First-principles data

Within r2SCAN+rVV10, the (001) Ba2InSe5Yb surface (Cmc21, #36) (Ba termination above Se) is found to have a work function Φ of 3.70 eV.

Within DFT-HSE06, antisite S on the Bi sublattice (SBi) in BiInS3 (Pnma, #62) is found to have a (-/+) transition level above the valence band of 1.21 eV and a (-/+) transition level below the conduction band of 0.96 eV.

Interstitial Ru in monoclinic ZrO2 (P21/c) was studied in DFT-HSE06 (remark: further charges may be stable), where its (3+/4+) transition level above the valence band equals 1.10 eV, its (3+/4+) transition level below the conduction band equals 4.16 eV, its (2+/3+) triple donor level above the valence band equals 1.78 eV, its (2+/3+) triple donor level below the conduction band equals 3.47 eV, its (+/2+) double donor level above the valence band equals 2.88 eV and its (+/2+) double donor level below the conduction band equals 2.38 eV.

Within DFT-r2SCAN, the (10-10) LaRh3Si2 surface (P6/mmm, #191) (a half-occupied layer of LaRh termination above Si) is found to have a Δz of surface La (positive away from the slab center) of -0.36 Å and a Δz of surface Rh (positive away from the slab center) of -0.18 Å.

Ce on the Ga site (CeGa) in beta-Ga2Se3 (Cc, #9) (at (0.03, 0.25, 0.5), Wyckoff 4a) was studied in r2SCAN with HSE06 band edges, where its full width at half maximum of the emission band at 300 K for electron capture at charge +1 equals 0.29 eV.

Within DFT-HSE06, the (001) LaO11Sr2Ta3 surface (Immm, #71) (Sr termination above 2 O, from the bulk band edges) is found to have an EA of 2.92 eV.

Within r2SCAN+U, the (10-14) surface of CaVO2 (R-3m) (ending in CaVO2 over CaVO2) is found to have a surface energy γ of 1.02 J/m2.

Within r2SCAN+U, the (10-10) surface of MnSnVF6 (P-31c) (ending in half a plane of Sn2F4 over MnV) is found to have a Δz of surface Sn (positive away from the slab center) of 0.04 Å.

Within DFT-r2SCAN, the (101) surface of SrSmCuS3 (Pnma) (ending in Cu over half a plane of S and S) is found to have a Δz of surface Cu (positive away from the slab center) of -0.36 Å.

the (101) NNb surface (I41md, #109) (N termination above Nb, from the bulk band edges) was studied in DFT-HSE06, where its IP equals 4.64 eV.

Within r2SCAN+U, the (100) CsF4Ti surface (P4/nmm, #129) (a half-occupied layer of CsF termination above F, from the bulk band edges) is found to have an EA of 1.39 eV.

Within r2SCAN+rVV10 with HSE06 band edges, antisite Y on the Au sublattice (YAu) in AuS2Y (R-3m, #166) (remark: further charges may be stable) is found to have a number of singly occupied orbitals in the +2 charge state of 0.00, a number of singly occupied orbitals in the +1 charge state of 1 and a number of singly occupied orbitals in the 0 charge state of 0.00.

Sb on the Sn site (SbSn) in MgAgAs-type HfNiSn was studied in DFT-HSE06 (remark: further charges may be stable), where its (0/+) donor level above the valence band equals 0.45 eV and its donor ionization energy (0/+) equals 0.01 eV.

Fe in dilute solid solution in O4RhSr2 (I41/acd, #142) was studied in DFT-r2SCAN (remark: it replaces Rh; with a chemical potential of -1.2 eV for the replaced atom), where its heat of solution ΔH_sol from the pure element equals -3.14 eV.

the (001) Cu4Te4Ti surface (I-42m, #121) (Cu termination above 2 Te) was studied in DFT-r2SCAN, where its surface energy γ equals 0.47 J/m2.

Within DFT-r2SCAN, a neutral vacancy on the As sublattice (VAs) in As2Rh (P21/c, #14) (4e (0.34, 0.63, 0.13), As-rich environment) is found to have a formation energy E_f of 3.06 eV.

Within DFT-HSE06, the La–La complex (LaCa–LaCa) in CaF2 (Fm-3m, #225) (remark: the host may rearrange around La_Ca–La_Ca(-1)) is found to have a magnetic moment (q = -1) of 1 μB.

Within DFT-r2SCAN, the (101) Cr2GaV3 surface (P4/mmm, #123) (0.5 Cr (out of VCr) termination above VCr0.5 (out of VCr) and VGa) is found to have an azimuthally averaged tensile surface stress of 1.1 N/m.

A vacancy on the Be sublattice (VBe) in BeHgS2 (Pna21, #33) was studied in r2SCAN with HSE06 band edges (remark: further charges may be stable), where its (2+/4+) transition level above the valence band equals 0.25 eV, its (2+/4+) transition level below the conduction band equals 2.33 eV, its (0/2+) transition level above the valence band equals 0.69 eV, its (0/2+) transition level below the conduction band equals 1.89 eV, its (2-/0) transition level above the valence band equals 1.08 eV and its (2-/0) transition level below the conduction band equals 1.49 eV.

Within DFT-HSE06, Li on the Hg site (LiHg) in wurtzstannite Cu2GeHgS4 is found to have an acceptor ionization energy (-/0) of 0.05 eV and a (-/0) acceptor level below the conduction band of 1.13 eV.

Al vacancy hopping in ordered BiGa0.5Al0.5O3 (P21/c, #14) (ion charge: 3, path: the easiest) was studied in HSE06 on a learned potential's paths, where its Em (hops between the migrating species' own sites only) equals 6.25 eV.

The Be–Mg complex (BeGa–MgGa) in monoclinic Ga2O3 was studied in DFT-HSE06, where its magnetic moment (q = 0) equals 0 μB, its magnetic moment (q = -1) equals 1 μB and its magnetic moment (q = -2) equals 0 μB.

Within r2SCAN+U, the (001) FFeO3Te surface (P21/c, #14) (O termination above Te, from the bulk band edges) is found to have an EA of 3.20 eV.

The (111) surface of Sr5Mo2N7 (P-1) (ending in Sr over Sr and N) was studied in DFT-r2SCAN (remark: The ionisation energy lies outside the usual range, so it may be wrong), where its depth of empty surface states below the conduction band minimum equals 0.72 eV and its azimuthally averaged tensile surface stress equals 0.4 N/m.